{"compound": "MgZnO2", "space_group": "#156", "system": "uniaxial [0001] strain of -3%", "method": "GGA-PBEsol", "wavenumber of the lowest-lying optical phonon at the Brillouin zone centre (negative if imaginary) [cm^-1]": 136.1, "⟨ε_∞⟩": 3.816}
{"compound": "InAlPAs", "space_group": "#160", "system": "ε_biax = -1.5% in the (0001) plane", "method": "DFT-LDA", "wavenumber of the lowest-lying optical phonon at the Brillouin zone centre (negative if imaginary) [cm^-1]": 66.51}
{"compound": "BaAlSiH", "space_group": "#156", "method": "PBEsol+D3(BJ)", "wavenumber of the lowest-lying optical phonon at the Brillouin zone centre (negative if imaginary) [cm^-1]": 158.1}
{"compound": "titanium monosilicide", "space_group": "#65", "system": "uniaxial [010] strain of -1%", "method": "GGA-PBE", "wavenumber of the lowest-lying optical phonon at the Brillouin zone centre (negative if imaginary) [cm^-1]": 132.3}
{"compound": "Pb4Ga", "space_group": "#139", "method": "GGA-PBE", "wavenumber of the lowest-lying optical phonon at the Brillouin zone centre (negative if imaginary) [cm^-1]": -78.38}
{"compound": "Li5SbO5", "space_group": "#12", "method": "DFT-LDA", "wavenumber of the lowest-lying optical phonon at the Brillouin zone centre (negative if imaginary) [cm^-1]": 153.4}
{"compound": "TaPtS4", "system": "freestanding sheet", "method": "r²SCAN", "wavenumber of the lowest-lying optical phonon at the Brillouin zone centre (negative if imaginary) [cm^-1]": -87.92}
{"compound": "Au4PbSnP4", "space_group": "#38", "method": "PET-OMat-S (machine-learned potential)", "wavenumber of the lowest-lying optical phonon at the Brillouin zone centre (negative if imaginary) [cm^-1]": 14.69}
{"compound": "SnSiGe2", "space_group": "I-42d", "system": "-2% biaxial strain in the (001) plane", "method": "PET-MAD-S 1.6 (machine-learned potential)", "wavenumber of the lowest-lying optical phonon at the Brillouin zone centre (negative if imaginary) [cm^-1]": 70.14}
{"compound": "MnSnO4", "space_group": "Cmmm", "method": "MACE-MPA-0 (machine-learned potential)", "wavenumber of the lowest-lying optical phonon at the Brillouin zone centre (negative if imaginary) [cm^-1]": 103.0}
{"compound": "C15 LaNi2", "system": "under biaxial strain of -4.5% in the (001) plane, other dimensions fixed", "method": "GGA-PBE", "wavenumber of the lowest-lying optical phonon at the Brillouin zone centre (negative if imaginary) [cm^-1]": 112.1}
{"compound": "MgZrH6", "space_group": "#166", "method": "PET-OMAD-S (machine-learned potential)", "wavenumber of the lowest-lying optical phonon at the Brillouin zone centre (negative if imaginary) [cm^-1]": 109.5}
{"compound": "Sn5C3", "space_group": "#215", "method": "r²SCAN", "wavenumber of the lowest-lying optical phonon at the Brillouin zone centre (negative if imaginary) [cm^-1]": 76.67}
{"compound": "NbWS4", "system": "freestanding sheet, strained +2.4% along both in-plane axes", "method": "GFN1-xTB (tight binding)", "wavenumber of the lowest-lying optical phonon at the Brillouin zone centre (negative if imaginary) [cm^-1]": 100.7}
{"compound": "InAlAsSb", "space_group": "P3m1", "system": "+0.75% biaxial strain in the (10-10) plane", "method": "GGA-PBEsol", "wavenumber of the lowest-lying optical phonon at the Brillouin zone centre (negative if imaginary) [cm^-1]": 42.34}
{"compound": "Al2Cu", "space_group": "#164", "system": "ε_biax = +2% in the (0001) plane", "method": "PET-OMat-S (machine-learned potential)", "wavenumber of the lowest-lying optical phonon at the Brillouin zone centre (negative if imaginary) [cm^-1]": 153.2}
{"compound": "Ga3AlN4", "space_group": "#215", "system": "ε_biax = +0.8% in the (001) plane", "method": "PET-MAD-S 1.6+D3(BJ) (machine-learned potential)", "wavenumber of the lowest-lying optical phonon at the Brillouin zone centre (negative if imaginary) [cm^-1]": 197.3}
{"compound": "ScPb2TaO6", "space_group": "Amm2", "method": "SevenNet-l3i5 (machine-learned potential)", "wavenumber of the lowest-lying optical phonon at the Brillouin zone centre (negative if imaginary) [cm^-1]": 41.50}
{"compound": "Fe7Ru", "space_group": "#187", "method": "PET-OMat-S (machine-learned potential)", "wavenumber of the lowest-lying optical phonon at the Brillouin zone centre (negative if imaginary) [cm^-1]": 134.5}
{"compound": "nickel chloride", "system": "freestanding sheet, strained +1.2% along both in-plane axes", "method": "GGA-PBEsol", "wavenumber of the lowest-lying optical phonon at the Brillouin zone centre (negative if imaginary) [cm^-1]": 171.9}
{"compound": "ZnSnSb2", "space_group": "I-42d", "method": "BLYP+D3", "remark": "doubtful: the differences between the cells may be largely numerical noise or rounding", "wavenumber of the lowest-lying optical phonon at the Brillouin zone centre (negative if imaginary) [cm^-1]": 42.38}
{"compound": "SnCdGe2P4", "space_group": "#8", "method": "PET-OMat-S (machine-learned potential)", "wavenumber of the lowest-lying optical phonon at the Brillouin zone centre (negative if imaginary) [cm^-1]": 44.43}
{"compound": "GaAlNP", "space_group": "#156", "system": "ε_biax = +1% in the (0001) plane", "method": "DFT-LDA", "wavenumber of the lowest-lying optical phonon at the Brillouin zone centre (negative if imaginary) [cm^-1]": 115.8}
{"compound": "tetragonal perovskite barium titanate", "system": "ε_biax = +2.4% in the (100) plane", "method": "PET-OMAD-S (machine-learned potential)", "wavenumber of the lowest-lying optical phonon at the Brillouin zone centre (negative if imaginary) [cm^-1]": -220.3}